Computed values

| Compound | Space group | Method | Remark | E$_{mix}$ (ref. SiGe and SiC, both Imm2) [meV atom⁻¹] |
|---|---|---|---|---|
| Si$_{6}$Ge$_{5}$C | P1, triclinic | GGA-PBE | doubtful: it includes the strain energy of another functional's geometry | 88.60 |
| Si3GeC2 | C2 | vdW-DF-C09 | doubtful: it includes the strain energy of another functional's geometry | 79.17 |